DFT results

Formula & System & Theory & Remark & Result \\
\hline
N(Si)2 dangling-bond defect near the interfaces of Si3N4 with the polar faces of GaN & 2.7 Å into the amorphous Si3N4 from interface 1, the Ga face, (0001), of GaN against Si3N4, total charge 0, reaction: N-H + H′2 → N-H′ + HH′ & HISS & one path at one site in one model; the bonds that change differ from those named; an end point may not be fully relaxed; the path dips below its start; not checked against measurements & initial-state energy relative to the isolated neutral passivated site and gas-phase H2 1.93 eV \\
Ge DB backed by three O atoms near the Ge(001)/GeO2 interface & 3.7 Å into the amorphous GeO2 from interface 2, total charge 0, reaction: Ge-H + H′2 → Ge-H′ + HH′ & DFT-r2SCAN & one path at one site in one model; not checked against measurements & initial-state energy relative to the isolated neutral passivated site and gas-phase H2 -0.05 eV; transition state (TS) energy with the non-interacting neutral passivated defect and H2 gas molecule as the reference 3.11 eV \\
a Ga dangling bond (backed by two As and one O) near the interface of Al2O3 on cation-terminated In0.5Ga0.5As(001) & 0.5 Å into the In0.5Ga0.5As from interface 2, the lower cation-terminated (001) face of In0.5Ga0.5As against Al2O3, total charge 0, reaction: Ga-H + H′2 → Ga-H′ + HH′ & HISS & one path at one site in one model; the reactants have a lower arrangement; not checked against measurements & initial-state energy relative to the isolated neutral passivated site and gas-phase H2 0.85 eV \\
Si dangling bond bonded to two C atoms and one N atom near the interface between nitrided SiO2 and 4H-SiC(11-20) & 0.6 Å into the 4H-SiC from interface 1, total charge 0, reaction: Si-H + H′2 → Si-H′ + HH′ & DFT-r2SCAN & one path at one site in one model; an end point may not be fully relaxed; the same calculation in HSE06 missed its lab check & initial-state energy relative to the isolated neutral passivated site and gas-phase H2 0.48 eV; transition state (TS) energy with the non-interacting neutral passivated defect and H2 gas molecule as the reference 2.57 eV; energy of the reaction end point, taking the isolated charge-neutral passivated site plus H2(g) as zero 0.80 eV \\
Si4O5N2/Si(001) & Si dangling bond (backed by three Si, a centre of the Pb family) near the interface, 0.9 Å into the Si from interface 1, total charge 0, reaction: Si-H + H′2 → Si-H′ + HH′ & HISS & one path at one site in one model; the same calculation in HSE06 missed its lab check & initial-state energy relative to the isolated neutral passivated site and gas-phase H2 0.48 eV; transition state (TS) energy with the non-interacting neutral passivated defect and H2 gas molecule as the reference 2.71 eV; energy of the reaction end point, taking the isolated charge-neutral passivated site plus H2(g) as zero 0.61 eV \\
O dangling bond (backed by one Si) near the interface of SiO2 on Si(001) & 3.8 Å into the amorphous SiO2 from interface 1, total charge 0, reaction: O-H + H′2 → O-H′ + HH′ & HISS & one path at one site in one model; the reactants have a lower arrangement; the same calculation in HSE06 missed its lab check & initial-state energy relative to the isolated neutral passivated site and gas-phase H2 0.11 eV \\
N dangling bond (backed by two Ga and one Al) near the interface of Si3N4 on the polar faces of Al0.25Ga0.75N & 1.0 Å into the Al0.25Ga0.75N from interface 2, the N face, (000-1), of Al0.25Ga0.75N against Si3N4, total charge 0, reaction: N-H + H′2 → N-H′ + HH′ & r²SCAN+rVV10 & one path at one site in one model; an end point may not be fully relaxed; not checked against measurements & initial-state energy relative to the isolated neutral passivated site and gas-phase H2 0.72 eV \\